Calculated properties

## Ni, thin (11-20)-oriented layer, about 8 Å thick, with Fe for the outermost Ni
LDA results
mean density of states in a window of roughly ±0.2 eV centred on EF: 1.448 states/eV per atom
spin polarization ratio near the Fermi energy: -68.13 %
largest local spin magnetic moment μ_spin: 3.061 μB

## tetragonal HfZrCN (110) surface [P4/mmm], 9.2 Å film
PBE results
mean density of states in a window of roughly ±0.2 eV centred on EF: 0.183 states/eV per atom

## triclinic MgAl4 [P-1]
PBE+D2 results
mean density of states in a window of roughly ±0.2 eV centred on EF: 0.379 states/eV per atom

## monoclinic MgZn (001) surface [C2/m], 9.2 Å film
PBE results
mean density of states in a window of roughly ±0.2 eV centred on EF: 0.422 states/eV per atom

## η-AuSn4 [Ccce], (001) surface, 13.1 Å film
PBE results
remark: doubtful
mean density of states in a window of roughly ±0.2 eV centred on EF: 0.521 states/eV per atom

## L10 PdNi
PBEsol results
mean density of states in a window of roughly ±0.2 eV centred on EF: 1.620 states/eV per atom
Fermi velocity averaged over the Fermi surface: 2.892 10⁵ m/s
spin polarization ratio near the Fermi energy: -72.72 %
G_Hill: 81.64 GPa
aggregate Young's modulus Y (VRH): 216.7 GPa
elastic stiffness c11: 319.9 GPa

## orthorhombic Ru2P (010) surface [Pnma], 7.7 Å film
PBE results
mean density of states in a window of roughly ±0.2 eV centred on EF: 1.102 states/eV per atom

## rutile OsO2 (001) surface, 6.4 Å film
PW91 results
mean density of states in a window of roughly ±0.2 eV centred on EF: 0.539 states/eV per atom

## delta′-Ti2N [I41/amd]
PBEsol results
mean density of states in a window of roughly ±0.2 eV centred on EF: 0.415 states/eV per atom

## NbRu2Al [Fm-3m], (110) surface, 8.7 Å film
PBEsol results
mean density of states in a window of roughly ±0.2 eV centred on EF: 0.591 states/eV per atom

## HfZrSi2, thin (100)-oriented layer, about 11 Å thick (on the ordered crystal's own axes), with Sc for the outermost Zr
PBE results
mean density of states in a window of roughly ±0.2 eV centred on EF: 0.462 states/eV per atom

## Fe3Ge [Pm-3m], (111) surface, 6.2 Å film
PBE results
remark: doubtful
mean density of states in a window of roughly ±0.2 eV centred on EF: 0.614 states/eV per atom
spin polarization ratio near the Fermi energy: -31.62 %

## monoclinic Ag2CuSn (100) surface [P21/m], 4.9 Å film
PBE results
remark: doubtful
mean density of states in a window of roughly ±0.2 eV centred on EF: 0.368 states/eV per atom

## orthorhombic TiSi (010) surface [Cmmm], 12.7 Å film
PBEsol results
mean density of states in a window of roughly ±0.2 eV centred on EF: 0.679 states/eV per atom

## hexagonal TaInS2 (11-20) surface [P-6m2], 6.6 Å film
PBE results
mean density of states in a window of roughly ±0.2 eV centred on EF: 0.325 states/eV per atom

## hexagonal AuCd (11-20) surface [P-6m2], 9.1 Å film
PBE+D3 results
mean density of states in a window of roughly ±0.2 eV centred on EF: 0.323 states/eV per atom

## rhombohedral CdNiTiTe4 [R3m]
rev-vdW-DF2 results
mean density of states in a window of roughly ±0.2 eV centred on EF: 0.774 states/eV per atom

## IrCoSi2, thin (001)-oriented layer, about 9 Å thick, with Ru for the outermost Ir
PBE results
mean density of states in a window of roughly ±0.2 eV centred on EF: 0.509 states/eV per atom

## orthorhombic TiPtSi2 (100) surface [Pmn21], 6.1 Å film
PBE results
mean density of states in a window of roughly ±0.2 eV centred on EF: 0.624 states/eV per atom

## Ag3Sn [Pmmn]
r2SCAN+D3(BJ) results
mean density of states in a window of roughly ±0.2 eV centred on EF: 0.254 states/eV per atom

## VGeSn [Fdd2], (010) surface, 11.2 Å film
PBEsol results
mean density of states in a window of roughly ±0.2 eV centred on EF: 0.909 states/eV per atom
spin polarization ratio near the Fermi energy: 14.54 %
largest local spin magnetic moment μ_spin: 1.586 μB

## hcp Ru (0001) surface, 8.5 Å film
PBEsol results
mean density of states in a window of roughly ±0.2 eV centred on EF: 1.206 states/eV per atom

## rhombohedral CSi3 (11-20) surface [R3m], 10.2 Å film
PBE results
mean density of states in a window of roughly ±0.2 eV centred on EF: 0.294 states/eV per atom

## PdTaNbS6 [Cm], sheet, 1 layer
r2SCAN+rVV10 results
mean density of states in a window of roughly ±0.2 eV centred on EF: 0.154 states/eV per atom

## monoclinic Nb3Co8 (100) surface [C2/m], 12.0 Å film
PBE results
mean density of states in a window of roughly ±0.2 eV centred on EF: 1.230 states/eV per atom
spin polarization ratio near the Fermi energy: -43.14 %
largest local spin magnetic moment μ_spin: 1.499 μB

## TiNiSi2, thin (100)-oriented layer, about 8 Å thick (on the ordered crystal's own axes), with Nb for the outermost Ti
LDA results
mean density of states in a window of roughly ±0.2 eV centred on EF: 0.521 states/eV per atom

## Nb [Im-3m]
PBEsol results
mean density of states in a window of roughly ±0.2 eV centred on EF: 1.525 states/eV per atom
Fermi velocity averaged over the Fermi surface: 5.588 10⁵ m/s

## orthorhombic IrMoO5 (010) surface [Amm2], 9.8 Å film
PBE results
mean density of states in a window of roughly ±0.2 eV centred on EF: 0.314 states/eV per atom

## Pt2SSe3 [Cm]
rev-vdW-DF2 results
mean density of states in a window of roughly ±0.2 eV centred on EF: 0.220 states/eV per atom

## NbWTi2O8 [Immm], (001) surface, 6.8 Å film
PBEsol results
mean density of states in a window of roughly ±0.2 eV centred on EF: 0.917 states/eV per atom

## monoclinic HfPtSe2Te2 [Pm], 2D sheet, 1 layer
PBE+D3(BJ) results
mean density of states in a window of roughly ±0.2 eV centred on EF: 0.253 states/eV per atom

## B2 CoAl (110) surface, 7.9 Å film
PBEsol results
mean density of states in a window of roughly ±0.2 eV centred on EF: 0.693 states/eV per atom